We ran r²SCAN+rVV10 on a single Cu adatom on Al(111) with In in a quarter of its top layer (remark: the adatom is metastable, as it's lower once it enters or rearranges the surface; the added element's arrangement is assumed) and found that its shortest distance to an Al atom at the most stable adsorption site is 2.39 Å, its elevation above the unadsorbed surface's outermost atom at the energetically lowest site is 0.42 Å, its net Bader charge at the lowest-energy adsorption site is -1.33 e and its adatom spin moment magnitude (Hirshfeld) at the preferred adsorption site is 0.00 Bohr magnetons.